Computed values

compound	symmetry	system	method	formation energy [eV per atom]
Sb4Se3Te3	Pm, monoclinic	2D sheet, 1-layer-thick film	PET-OMAD-S+D3(BJ) (machine-learned potential)	-0.03